{"formula": "amorphous SiO2 with 4.1 OH per 100 Å² of surface", "case": "reaction O-H* + WCl5 → O-WCl4* + HCl at a full inhibitor layer of (dimethylamino)trimethylsilane (bound by SiMe3(NMe2) + H* → SiC3H9* + C2H7N; 2.8 per nm²), less one molecule per cell,, slab cell with a surface area of 1.45 nm²", "xc": "optB88-vdW//r2SCAN+rVV10", "remark": "not checked against measurements; from a constrained structure, not a true saddle; one patch of a glass that a learned potential made; the slab has a lower form", "ETS relative to the separated reactants [eV]": -0.19, "activation barrier relative to the adsorbed state [eV]": 0.75, "ΔETS, inhibited minus uninhibited surface, each at its best site [eV]": 0.35}